Calculated properties

crystal; symmetry; system; functional; result
Ga8As7P; F-43m; interstitial Ga; the study of a defect in DD-RSH-CAM (in r²SCAN's lattice); DD-RSH-CAM depth of the defect's deepest level from the nearer band edge 0.07 eV
1T-CrS₂; -; (0001) facet; r²SCAN+rVV10; surface energy per unit area 0.3 J/m2